First-principles data

1. amorphous InGaZnO4 (cooled at 3 K/ps), O atom (bonded to 1 In, 1 Ga and 1 Zn at 1.82 to 2.09 Å), defect-free, quenched sample 5: HSE06 on r2SCAN geometries (remark: such values missed their lab check; a learned potential made the glass) electric quadrupole coupling constant C_Q of the O-17 nucleus 5.90 MHz
2. In-Ga-Zn oxide (amorphous, 2:2:1 metal atomic ratio), O atom (bonded to 1 In, 1 Ga and 2 Zn at 1.90 to 2.21 Å), defect-free, melt-quenched sample 6: LAK on r2SCAN geometries (remark: such values missed their lab check; a learned potential made the glass) electric quadrupole coupling constant C_Q of the O-17 nucleus 2.68 MHz
3. gas-phase ligand exchange Pt(acac)2 + Si2H6 → PtH(acac) + CH3C(O)CHC(CH3)OSiH2SiH3, acac: acetylacetonate: ωB97X-D3(BJ) molar entropy of the transition structure for elementary step 2 of 2 on the singlet PES relative to the separated reactants (298 K, 1 bar) -155.5 J/(mol K), change in zero-point energy from the free reactants to the transition state of step 2 of 2 on the singlet surface 4.7 kJ/mol
4. Ru(0001) (clean surface), Mo(C6H6)2 adsorbed, 10 Pa gas pressure, 1.01 nm² cell: transition-state theory on rev-vdW-DF2//r2SCAN+rVV10 (remark: this method missed its lab check on desorption; a structure isn't fully relaxed; crowded by its periodic images; the adsorbed molecule has a nearly broken bond) log10(equilibrium coverage) of the molecularly adsorbed species at 250 °C, as a fraction of sites and with reactions neglected 0.0
5. Si-Sn bond breaking by OH⁻(aq) in SiGeSn modeled as a SiH₂(OH)-SnH₃ cluster, microsolvated by 3 extra waters, 1 mol/L etchant, associative route: PBE0-D3(BJ)/SMD//B3LYP-D4 (remark: this method missed its lab check) G(reactant complex) − G(separated reactants) at 25 °C -17.5 kJ/mol, Gibbs free energy of the first transition state (Si-O bond formation and H transfer) relative to the separated reactants at 25 °C 40.5 kJ/mol, ΔG of the first intermediate (adduct) vs. separated reactants at 25 °C 15.0 kJ/mol, ΔG‡(TS2) with respect to the separated reactants for Si–Sn bond scission at 25 °C 21.5 kJ/mol, ΔG of the second intermediate vs. separated reactants (bond broken, new group bound to the center, 25 °C) -63.6 kJ/mol, ΔG‡ for H transfer via TS3 measured from the separated reactants at 25 °C -24.3 kJ/mol
6. amorphous SiO2 with 4.1 Si-CH3 per nm², surface C atom (bonded to 3 H, and to C of the adsorbate; 2.2 Å above the adsorbate-free surface's top heavy atom) beside reacted hexafluorobutadiene (split into C5H3F5 (with CH3 from the slab, with no bond to the surface) and F (on Si)), coverage 0.69 per nm²: r2SCAN on r2SCAN+rVV10 geometries (remark: one small patch, and a learned potential made the glass; other products may be lower) net Bader charge of the carbon atom in the ground state 0.10 e, Bader charge on C in the core-hole state, including the charge of the hole -1.09 e
7. unsupported (100) slab of rutile GeO₂ (space group P42/mnm) containing 5 cation layers, unpassivated: r2SCAN+rVV10 (remark: this method missed its lab check) percent change in the distance between cation planes 1 and 2 with respect to the bulk (counting inward from each surface and averaging the two) 0.0 %, percent change in the distance between cation planes 2 and 3 with respect to the bulk (counting inward from each surface and averaging the two) 0.3 %
8. AlN (P6₃mc), periodically ordered alloy containing 1 Ga_Al per 2 Al lattice sites, B4 (wurtzite) lattice, electrically neutral P3m1 cell of AlGaN₂, layered ordering with all-Ga (0001) planes, [1̄21̄0] shear deformation on (101̄0), all other stresses held at zero: RPBE (remark: not checked against measurements; earlier instabilities weren't tested) ideal shear strength (first maximum of the true stress) 18.7 GPa, critical engineering shear strain at the stress peak 26.3 %, change in ideal shear strength relative to the pure host 4.0 %
9. wurtzite Al₀.₆₇Sc₀.₃₃N with substitutional Be on 12.5% of cations, charge-compensated by N vacancies on 4.17% of the N sublattice, fully relaxed Al₂₆Sc₁₆Be₆N₄₆ supercell, one special quasi-random structure: r2SCAN+rVV10 mass density 3.259 g/cm3, effective frequency of polar phonons polarised perpendicular to c 599 cm^-1, effective polar phonon frequency parallel to c 441 cm^-1
10. Hf₀.₅Zr₀.₅O₂:La,Ta (6.25 and 6.25 cat%, respectively) in the monoclinic P21/c phase, epitaxial constraint: polar phase (001), biaxial strain 0%, orientation of lowest energy for this phase, 1 SQS, Hf₁₄Zr₁₄La₂Ta₂O₆₄: LDA (remark: not checked against measurements) mean static k value at fixed strain 19.7, static relative permittivity perpendicular to the film plane, strain held fixed, long axis along the normal and twofold axis lying in the plane 16.2, ε_∞ (mean) 5.22, lowest principal static κ at fixed strain 15.9, intermediate principal static dielectric constant (strain-clamped) 20.9, largest principal static dielectric constant at fixed strain 22.2
11. reaction CuH₂⁺(g, rearranged) → CuH(g) + H⁺(g): ωB97M-V//ωB97X-D3(BJ) (remark: not checked against measurements; the double hybrid and the other functionals disagree) ΔE_diss(0 K) 8.11 eV
12. splitting of chemisorbed H₂O into adsorbed OH and a hydrogen adatom on Si-terminated Mo₅Si₃(110): rev-vdW-DF2 O-H bond length in the transition state (breaking bond) 1.23 Å, abs(ν_imag) at the TS, rigid slab 1380 cm^-1, Bader charge on the adsorbate in the transition state (net) -0.32 e, zero-point energy correction to the forward activation energy -0.16 eV